{"compound": "the second transition state in the aqueous cleavage of the Si-Si bond of SiF-Si at a corner of a ten-atom cage cut from silicon and capped with H, as on a (111) face (a cluster model of silicon) by HF with H3O⁺", "system": "3 further explicit waters, etchant at 1 mol/L, its parts already together, associative path; at this point: Si-Si breaks and H transfer", "method": "ωB97M-V/SMD//B3LYP-D4", "Si-Si Wiberg bond order (bond to the leaving group)": 0.09, "intrinsic atomic orbital charge on the central Si [e]": 1.12, "intrinsic atomic orbital charge on the leaving Si [e]": -0.29}
{"compound": "sapphire (Al₂O₃)", "system": "F_O–Zn_Al complex, charge +1, spin 1/2, about C1 symmetry, nucleus: Al with 6 O at 1.83 to 1.99 Å, 1.91 Å from the atom with the most spin", "method": "DFT-HSE06", "quadrupole coupling eQVzz/h of ²⁷Al [MHz]": -3.05, "field-gradient asymmetry η": 0.46, "net spin on the atom (in its Voronoi cell) [electrons]": -0.008, "net s spin on the atom (in its PAW sphere) [electrons]": -0.002, "net p spin on the atom (in its PAW sphere) [electrons]": -0.004, "net d spin on the atom (in its PAW sphere) [electrons]": -0.001}
{"compound": "MgO", "space_group": "Fm-3m", "system": "F on O's site next to a vacancy of Mg, charge +1, spin 1, about Cs symmetry, nucleus: O with 5 Mg at 2.04 to 2.08 Å, 3.04 Å from the atom with the most spin, mean of 2 alike", "method": "DFT-HSE06", "remark": "HSE06, which gave the structure, may spread the hole too far", "principal ¹⁷O hyperfine value (smallest in size) [MHz]": 1.20, "principal ¹⁷O hyperfine value (middle in size) [MHz]": 3.19, "principal ¹⁷O hyperfine value (largest in size) [MHz]": -23.5, "core-polarization part of the isotropic ¹⁷O hyperfine coupling [MHz]": 7.94}
{"compound": "monoclinic ZrO2", "space_group": "P21/c", "system": "Ta on Zr's site next to Y on Zr's site, in its lowest form at each charge", "method": "DFT-r2SCAN", "remark": "not checked against measurements", "relaxation volume (charge 0) [Å³]": 2.1, "slope of the formation energy with tensile biaxial strain in the (001) plane (charge 0) [meV/%]": -28, "slope of the formation energy with tensile strain under uniaxial stress along [100] (charge 0) [meV/%]": -12}
{"compound": "AlN", "system": "Hf_Al–Ti_Al complex, charge -1, spin 3/2, about C1 symmetry, nucleus: Ti with 4 N at 2.07 to 2.18 Å, part of the defect and with the most spin", "method": "DD-PBE0 on HSE06 geometries", "remark": "transition-metal guests' couplings missed their lab check; the ground state is unsure; much of the isotropic part may be the PAW potential's error; the orbital term is left out, and may be large", "isotropic ⁴⁷Ti hyperfine coupling a [MHz]": 4.06}
{"compound": "gas-phase dissociative electron attachment e⁻ + GeMe2(iPr) → GeMe(iPr) + CH3⁻", "method": "CCSD(T)//ωB97X-D3(BJ)", "remark": "not checked against measurements", "thermochemical threshold energy at 0 K [eV]": 2.05}
{"compound": "(101)-oriented α-cristobalite SiO₂ with a single-silanol surface concentration of 4.9 × 10¹⁴ cm⁻²", "system": "O atom (in C5H14OSbSeSi; bonded to C and Sb; accepting an H bond from O) of the adsorbed product of the step O-Sb(OEt)2* + Se(SiMe3)2 → O-Sb(OEt)(Se(SiMe3))* + SiMe3(OEt) (earlier: Sb(OEt)3 binds at O-H and loses OEt as EtOH), adsorption density 0.61 nm⁻²", "method": "HSE06 ΔSCF on r2SCAN+rVV10 geometries", "remark": "its lab check passed, but had no case like this; the product may have lower forms; less sure, as electrons probably drifted into a level that the hole pulls down", "core-level O 1s binding energy (from the vacuum level of the adsorbate-free surface, calibrated to one measured line) [eV]": 537.11, "core-level O 1s binding-energy shift (relative to the substrate's own line) [eV]": -0.84}
{"compound": "hydroxylated monoclinic-phase HfO₂(1̄11) at 2.3 terminal plus 2.3 bridging OH per nm²", "system": "reaction O-H* + Ge2H6 → O-GeH3* + GeH4 (first ligand exchange; GeH3 = germyl), calculated in a cell of 1.31 square nanometers", "method": "transition-state theory on rev-vdW-DF2//r2SCAN+rVV10", "remark": "r2SCAN+rVV10 missed its lab check on barriers", "log10 of the rate of crossing the barrier in s⁻¹ (from the gas at 1 Torr, per free site, 100 °C)": -7.5, "log10 of the rate of crossing the barrier in s⁻¹ (from the gas at 1 Torr, per free site, 200 °C)": -5.8, "log10 of the rate of crossing the barrier in s⁻¹ (from the gas at 1 Torr, per free site, 300 °C)": -4.7, "log10 of the rate of crossing the barrier in s⁻¹ (from the gas at 1 Torr, per free site, 400 °C)": -3.9, "log10 of the rate constant of crossing the barrier in s⁻¹ (from the adsorbed state, 100 °C)": -3.1, "log10 of the rate constant of crossing the barrier in s⁻¹ (from the adsorbed state, 200 °C)": 0.1}